Simulation summary

r²SCAN gives NbZrGe$_{2}$Sb$_{2}$ (P4mm) (-3% (001) biaxial strain) a cell volume per atom of 19 Å³/atom.